## intermetallic HfNbFe4 (space group F-43m)
r2SCAN results
enthalpy of formation: -0.1 eV atom⁻¹

## lanthanum monobismuthide (LaBi) (space group Fm-3m), reaction: uptake_N2
the RPA on a reaction (on r2SCAN's orbitals) results
RPA energy released on N2 uptake: 0.96 eV per molecule

## WCuSi2 (tungsten copper silicide) (space group C2/m)
r2SCAN results
enthalpy of formation: 0.0 eV atom⁻¹

## CsAlPO4F (space group P3)
HSEsol results
cell volume per atom: 17 A^3/atom

## intermetallic Th3Os2Ga2 (space group Immm)
r2SCAN results
density ρ: 12.60 g/cm3
energy above the lowest-energy combination of other phases: 41 meV per atom
cohesive energy of the solid: 6.15 eV atom⁻¹
density of states at the Fermi level: 0.57 per eV per atom

## Cu8Bi (space group P-1)
r2SCAN results
enthalpy of formation: 0.0 eV atom⁻¹

## MnSrGeO5 (space group P212121)
r2SCAN+U results
theoretical band gap: 1.8 eV

## Zr2Y2O4NI3 (space group P21/m)
r2SCAN+rVV10 results
density ρ: 5.50 g/cm3
cohesive energy of the solid: 6.25 eV atom⁻¹

## SrAgNbO4 (strontium silver niobium oxide) (space group Cccm)
r2SCAN results
enthalpy of formation: -2.5 eV atom⁻¹

## Cd2TaN3 (space group Cmc21)
B3LYP results
theoretical E_g (direct): 3.25 eV
bandgap calculated with spin–orbit coupling (SOC): 2.57 eV
density ρ: 7.80 g/cm3
energy above the lowest-energy combination of other phases: 173 meV per atom

## ferrosilite (iron(II) metasilicate) (space group Pbca)
r2SCAN+U results
enthalpy of formation: -2.5 eV atom⁻¹
observed: formation enthalpy -1195 kJ/mol (orthorhombic)

## Mg2Al2O5 (magnesium aluminum oxide) (space group C2/m)
r2SCAN results
theoretical band gap: 5.7 eV